bare (0001)-oriented β-Si3N4 surface, C atom (in C2H6N; bonded to 3 H and N; 2.3 Å above the adsorbate-free surface's top heavy atom) of reacted Ti(NMe2)4 (split into C6H18N3Ti (on N and Si) and C2H6N (on Si)), at a coverage of 0.67/nm² by r²SCAN ΔSCF on r²SCAN+rVV10 geometries (remark: not checked against measurements; the surface is metastable, as it has a lower form; other products may be lower) → core-level C 1s binding-energy shift (relative to C bonded to 3 H and N in gaseous Ti(NMe2)4, a mean over 8 such atoms) 0.17 eV, initial-state part of the C 1s shift (relative to C bonded to 3 H and N in gaseous Ti(NMe2)4, a mean over 8 such atoms) 1.27 eV, final-state (screening) part of the C 1s shift (relative to C bonded to 3 H and N in gaseous Ti(NMe2)4, a mean over 8 such atoms) -1.10 eV
hydroxylated m-HfO2(-111) slab with 2.3 singly coordinated and 2.3 bridge-bonded OH groups per nm² of surface, C atom (bonded to O and S, and to O of the surface) of intact adsorbed COS, at a coverage of 0.76/nm² by PBEsol ΔSCF on r²SCAN+rVV10 geometries (remark: not checked against measurements; at best metastable, as a reacted form is lower; less sure, as electrons probably drifted into a level that the hole pulls down) → core-level C 1s binding-energy shift (relative to C bonded to O and S in gaseous COS) -1.58 eV